DFT results

compound; symmetry; method; mean interband ε2 from 800 to 2500 nm
Ba2MgAu3Sn4; P-4m2; r²SCAN; 23
Mn3SiC; Cmcm; r²SCAN; 32